Crystal; Case; Theory; Remark; Result
glassy La2Hf2O7; reaction La-O + NH3 → La-NH2 + H-O of one molecule with one La-O bond, single 2.43 Å bond chosen for low E_TS, 5 O around the attacked La, 1 Hf and 2 La around the leaving O, whose other bonds make 118° and 129° with this one; r2SCAN+rVV10; "a learned potential made the glass; other bonds change too; the attacked bond doesn't fully break"; "ZPE correction to the TS energy (relative to the gas-phase molecule and the empty glass) -0.03 eV; ZPE(products) − ZPE(free reactant molecule) − ZPE(empty glass) 0.08 eV"
MgZnO2 (Pmc21) with 6.25% of the Zn sites occupied by Ga (1.3×10²¹ cm⁻³); periodically doped ordered alloy, neutral impurities, r2SCAN cell parameters from before doping, excluding SOC; r²SCAN; the same calculation in HSE06 missed its lab check; "Fermi level position with respect to the valence band edge (E_F − E_v) 3.673 eV; increase in the optical absorption threshold energy 1.028 eV; optical effective mass of the conduction electrons 0.505 m₀; unscreened plasma energy ħω_p 1.90 eV"
GaN; In_Ga–Mn_Ga center, charge -1, spin 5/2, about Cs symmetry, nucleus: Ga with 4 N at 1.90 to 1.97 Å, 3.17 Å from the atom with the most spin; r2SCAN on HSE06 geometries; "the isotropic part lacks core polarization; in a test radical the isotropic part was over 25% off the all-electron value"; "A_iso(⁶⁹Ga) 9.59 MHz; axial hyperfine coupling constant b of ⁶⁹Ga (with A∥ = a + 2b) 0.62 MHz"
4H-SiC; B_C center, 4H polytype, charge +1, C3v symmetry, atom: the defect's B, with 4 Si as neighbours; RPBE at r2SCAN's lattice; may depend on the cell's size and k-points; highest single-atom vibrational wavenumber with all other atoms frozen 759 cm^-1